{"compound": "MgO", "space_group": "No. 225", "system": "γ-line for a rigid shift of 1/6[-1-12] on the (111) plane", "method": "r²SCAN", "remark": "not checked against measurements", "γ_usf with in-plane atomic positions held fixed and relaxation along the plane normal [mJ/m²]": 1690, "u_max/u_slip on the γ-line, with relaxation only perpendicular to the slip plane": 0.94, "ideal shear strength (atoms relaxed only normal to the slip plane) [GPa]": 17.16, "GSFE at full slip (normal relaxation only) [mJ/m²]": 1689}
{"compound": "O₂Ti", "space_group": "No. 136", "system": "slip along [001] on the (010) plane, between atomic planes 0.90 Å apart", "method": "r²SCAN", "remark": "not checked against measurements; the crystal is soft or unstable, so it depends on the cell's height", "unstable stacking fault energy γ_usf with in-plane relaxation also allowed [mJ/m²]": 1597, "normalized displacement at the GSFE curve maximum, with sideways relaxation also allowed": 0.5}